Formula, Space group, Case, Method, Remark, Result, experimental value
Al6 Ga1 (100), C2/m, film 14.1 angstroms in thickness, DFT-PBEsol, -, average DOS within approximately ±0.2 eV of the Fermi level 0.423 states/eV per atom, -
NbSTe, R3m, "sheet, 3 layers", PBE+D3(BJ), -, energy of cleavage 0.69 J/m2, -
ordered W0.75Mo0.25Se1.5Te0.5, P3m1, "substitutional Cl on the Te site (site 2 of 2), 1 in every 8 substituted", PBE+D3(BJ), -, lattice parameter along the a axis 3.319 Å; unit cell dimension c 26.10 Å; mean dopant-site bond length (CN = 3) 2.501 Å; per-atom volume change ΔV/V0 -0.672 %, -
Ge1 Pd1 Pt1 Si1 (100), Pmn21, film 7.1 angstroms in thickness, rev-vdW-DF2, -, work function φ 4.92 eV, -
Sr2FeO3Cl, P4/nmm, "(100) surface, 5.8 Å film", MACE-MPA-0 (machine-learned potential), not the ground state, surface energy per unit area 0.82 J/m2, -
Mn2 S3 Zn1 (001), Immm, film 16.0 angstroms in thickness, DFT-PBEsol, not the ground state, work function φ 4.24 eV, -
beta-Si3N4, P63/m, "(0001) surface, 5.9 Å film", WC, -, IP 6.08 eV, -
wurtzite Si0.5Ge0.5 (10-10), P63mc, 16.9 Å film with H-terminated surfaces, HSE06@PBE, "doubtful: the k-mesh, or the interpolation on it, may be too coarse", calculated smallest valence-to-conduction band gap at the same k-point 1.255 eV, -
Ir2 Si2 Y1, I4/mmm, "neutral N in an interstitial position, 25-site supercell", DFT (r2SCAN), -, average DOS within approximately ±0.4 eV of the Fermi level 0.251 states/eV per atom, -
N4 Si2 Sn1, P21/m, "substitutional B on the Si site (site 2 of 2), 1 in every 8 substituted", PET-OMat-S (machine-learned potential), -, ΔE_sub 2.77 eV, -
ordered WSe1.5Te0.5, P-3m1, -, LAK, -, calculated largest energy gap near the Fermi level 0.548 eV; calculated occupied-unoccupied gap 0.548 eV, -
ordered SrNiSi0.5Ge0.5, Pmm2, "neutral Ni vacancy (next to 1 Ge and 2 Si), 24-site supercell", DFT-PBEsol, -, average outward displacement of the defect's nearest neighbors 0.247 Å; largest displacement magnitude among host-lattice atoms 0.330 Å, -
Ir1 S4 Ta1, Pmn21, "2D form, 2-layer-thick film", PBE0@PBE, "doubtful: the step to a band edge, which was taken from another method's bands, may not hold here", IP 6.45 eV, -
Ta1 V1, P21/m, -, DFT-PBE, -, lattice parameter along the a axis 2.808 Å; unit-cell edge length b 4.462 Å; unit cell dimension c 5.206 Å; theoretical density 12.01 g/cm3; mean distance to the closest neighbouring atom 2.667 Å; lattice parameter β (conventional cell) 100.6 °, -
ordered Li2MgSi0.5Sn0.5, Cmm2, "neutral Li vacancy (site 1 of 5), 32-site supercell", DFT-PBE, doubtful, total spin moment per cell 0.002 μ_B; largest on-site spin moment 0.000 μ_B, -
stishovite (SiO2), P42/mnm, "(001)-oriented surface, film 4.0 angstroms in thickness", HSE06@PBE, -, IP 8.32 eV, SiO2 (amorphous): ionisation energy 9.4 eV
Ba3 Hf2 O9 Ti1, P-3m1, -, DFT-PBEsol, -, lattice parameter along the a axis 5.791 Å; unit cell dimension c 7.097 Å, -
CoAl6, C2/m, "(100) surface, 12.9 Å film", DFT (r2SCAN), -, work function φ 4.20 eV, -
TaNbAsP, Imm2, "(010) surface, 5.2 Å film", rev-vdW-DF2, -, work function φ 4.66 eV, -
ordered GaSe0.75S0.25, P3m1, "substitutional Te on the Se site (site 2 of 3), 1 in every 12 substituted", HSE06@PBE, -, calculated largest energy gap near the Fermi level 1.604 eV; calculated occupied-unoccupied gap 1.604 eV, -
AuCu3-type YIn3, Pm-3m, "(111) surface, 7.9 Å film", DFT-PBE, -, work function φ 3.89 eV, -
Hf2Ge, I4/mcm, under -2% of biaxial strain in the (001) plane, DFT-PBE, -, average DOS within approximately ±0.4 eV of the Fermi level 0.483 states/eV per atom, -
Al2 Mg1 O4, Imma, "substitutional Zn on the Al site (6-fold site), 1 in every 8 substituted", DFT-PBEsol, doubtful: it includes the strain energy of another functional's geometry, ΔE_sub 5.93 eV, -
NiCuZn2, Pmmm, "(110) surface, 10.4 Å film", DFT (r2SCAN), -, work function φ 4.80 eV, -